DFT results

ZrPdAl (Imma) by EAM (force field) → lowest zone-center optical phonon frequency (negative if imaginary) 62.25 cm⁻¹
HfTi3C2N2 (R-3m) by PBEsol → lowest zone-center optical phonon frequency (negative if imaginary) 129.2 cm⁻¹
PbCd4Se5 (I-4) by r2SCAN → lowest zone-center optical phonon frequency (negative if imaginary) 40.60 cm⁻¹
orthorhombic KBiHf₂O₆ (Amm2) by PET-OMat-S (machine-learned potential) → lowest zone-center optical phonon frequency (negative if imaginary) 44.78 cm⁻¹
rhombohedral Ti₂SiN (R3̄m) by PET-MAD-S 1.6 (machine-learned potential) → lowest zone-center optical phonon frequency (negative if imaginary) 216.5 cm⁻¹
tetragonal Cs₂TaOCl₅ (I4mm) by MACE-MPA-0 (machine-learned potential) → lowest zone-center optical phonon frequency (negative if imaginary) -35.26 cm⁻¹
tetragonal Nb₄VRu₅ (P4/mmm) by SevenNet-l3i5 (machine-learned potential) → lowest zone-center optical phonon frequency (negative if imaginary) -85.01 cm⁻¹
Sc4AuAg2In (R-3m) by HSE06 → lowest zone-center optical phonon frequency (negative if imaginary) 38.98 cm⁻¹
trigonal Ru₂BiO₆ (P3̄1m) by SevenNet-0 (machine-learned potential) → lowest zone-center optical phonon frequency (negative if imaginary) 95.66 cm⁻¹
Zr8Ir5RhMn2 (Cm) by PET-OMat-S (machine-learned potential) → lowest zone-center optical phonon frequency (negative if imaginary) 38.26 cm⁻¹
trigonal RbCdInCl₆ (P312) by optPBE-vdW → lowest zone-center optical phonon frequency (negative if imaginary) 37.11 cm⁻¹
tetragonal Ba₂Pd₄Sn₃Bi (P4̄m2) by PET-OMat-S (machine-learned potential) → lowest zone-center optical phonon frequency (negative if imaginary) -34.52 cm⁻¹
tetragonal TiAg₂Al₅ (I4/mmm) by MACE-MPA-0 (machine-learned potential) → lowest zone-center optical phonon frequency (negative if imaginary) 80.16 cm⁻¹
monoclinic CF₄ (perfluoromethane) (C2/c), P = 4 GPa by vdW-DF2 → lowest zone-center optical phonon frequency (negative if imaginary) 76.46 cm⁻¹
hexagonal V₄Al₂₃ (P6₃/mmc) by PBEsol → lowest zone-center optical phonon frequency (negative if imaginary) 69.80 cm⁻¹
GaSeS (P-1) by PET-MAD-S 1.6+D3(BJ) (machine-learned potential) → lowest zone-center optical phonon frequency (negative if imaginary) 37.71 cm⁻¹
Au5In (R32) by AM05 → lowest zone-center optical phonon frequency (negative if imaginary) 48.45 cm⁻¹
Y4HfAu5 (P4/mmm) by MACE-MPA-0 (machine-learned potential) → lowest zone-center optical phonon frequency (negative if imaginary) 27.55 cm⁻¹
Y2Mn3CoSi4 (P-4m2) by PET-OMat-S (machine-learned potential) → lowest zone-center optical phonon frequency (negative if imaginary) 118.7 cm⁻¹
orthorhombic CoPt₃ (Cmmm) by LDA → lowest zone-center optical phonon frequency (negative if imaginary) 69.66 cm⁻¹
orthorhombic Ti₂Ru₇ (Fmmm) by PBEsol → lowest zone-center optical phonon frequency (negative if imaginary) -74.99 cm⁻¹
orthorhombic ScAgAlSn (Pmmm) by HSE06 → lowest zone-center optical phonon frequency (negative if imaginary) 64.68 cm⁻¹
trigonal ordered Zn₀.₅Hg₀.₅S₀.₅Se₀.₅ (P3m1), (101̄0) in-plane biaxial strain of -4.5% by PBEsol → lowest zone-center optical phonon frequency (negative if imaginary) 26.60 cm⁻¹
trigonal SrNb₂Se₆ (P3̄1m) by PBEsol → lowest zone-center optical phonon frequency (negative if imaginary) -110.3 cm⁻¹, optical absorption threshold at 10 per micron 0.762 eV, reflectivity R(λ = 589 nm) 48.53 %, 589 nm refractive index 3.089, extinction coefficient κ (λ = 589 nm) 2.699, 193 nm refractive index 1.448